## gas-phase ion-pair process e⁻ + ZrCl3(OAc) → ZrCl3⁺ + OAc⁻ + e⁻
PBE0-D3(BJ)//ωB97X-D3(BJ) results
remark: not checked against measurements
reaction threshold energy from thermochemistry at 0 K: 9.90 eV

## IGZO in #10, complex of a substitutional Al impurity at the Zn site and interstitial O, Ga and Zn ordered in rows, charge 0, spin 1/2, about C1 symmetry, nucleus: O with 1 Al at 1.82 Å, 1 Ga at 1.82 Å, 1 O at 2.05 Å and 1 Zn at 2.24 Å, part of the defect, 2.05 Å from the atom with the most spin
PBEsol on HSE06 geometries results
remark: this charge is never the stable one; the sign means little, as η is near 1
quadrupolar coupling constant χ of oxygen-17: -4.92 MHz